According to DFT-LDA, tetragonal Ca2LaNi [#99] has a density of states within about 0.2 eV of the Fermi level of 0.970 states/eV per atom and a mean Fermi velocity of 2.408 10⁵ m/s. According to HSE06 hybrid DFT, tetragonal Mg2La2Pd [#139] (biaxial ε∥ = +3%, (001) plane) (remark: doubtful) has a density of states within about 0.2 eV of the Fermi level of 0.625 states/eV per atom. According to r2SCAN meta-GGA, tetragonal Sr2Co2GaGe [#99] (remark: doubtful: it relaxed to a cell whose proportions differ from the given one's by over 8%; without LO-TO splitting) has a highest zone-center phonon frequency of 291 cm⁻¹. At the HSE03 level, rhombohedral RbCrF6 [#148] (remark: doubtful) shows a net magnetic moment of 0.12 μB per atom. According to DFT (PBEsol), tetragonal Ga2AlP2Sb [#119] (remark: without LO-TO splitting) has a highest zone-center phonon frequency of 410 cm⁻¹. According to r2SCAN meta-GGA, orthorhombic TiW2C2 [#71] has an electron-phonon coupling constant λ of 0.485 and an electrons' mean free path at 300 K of 5.636 nm. According to SevenNet-l3i5+D3(BJ) (machine-learned potential), HfAs2O6F2 [P-3m1] has a volume of 15.3 Å³ per atom. According to DFT (PBEsol), Bi2OS2 [Ibam] (+1.5% shear strain between [100] and [001]) (remark: without LO-TO splitting) has a highest zone-center phonon frequency of 441 cm⁻¹. At the HSE12s level, orthorhombic V3In [#65] shows a lowest optical phonon at the zone centre (negative if imaginary) of 69.92 cm⁻¹. According to HSE06 hybrid DFT, tetragonal Hf3TiPd2 [#99] (biaxial ε∥ = -0.8%, (001) plane) has a density of states within about 0.2 eV of the Fermi level of 0.529 states/eV per atom, an energy relative to the unstrained cell of 0.146 meV/atom and a mean in-plane stress, positive in tension of -0.631 GPa. At the v2-sregTM level, SnSeTe [P-3m1] (-3% biaxial strain in the (0001) plane) shows a calculated band gap of 0.00 eV. At the AM05 level, tetragonal ScMgAu2 [#123] (remark: doubtful) shows a mean Fermi velocity of 6.423 10⁵ m/s.